Tungsten replacing gallium in beta-Ga$_{2}$O$_{3}$ (Ga_oct site, defect charge +3) was studied in PBEsol, where its W–O distance (5th to 6th nearest O atoms) equals 2.01 angstrom and its radial spring constant between tungsten and the 5th to 6th closest oxygen atoms equals 5.4 eV/Å².